Within DFT-r2SCAN, an isolated sheet of ordered Zr0.5Ti0.5Te1.25Se0.75 (remark: doubtful: it includes the strain energy of another functional's geometry) is found to have a mixing enthalpy ΔH_mix with respect to ZrTiSe4 and ZrTiTe4 in the same 2D structure of 8.096 meV atom⁻¹.
An isolated sheet of ordered Zr0.5Ti0.5Te0.25Se1.75 was studied in HSE03 (remark: doubtful: it includes the strain energy of another functional's geometry), where its mixing enthalpy ΔH_mix with respect to ZrTiSe4 and ZrTiTe4 in the same 2D structure equals -3.366 meV atom⁻¹.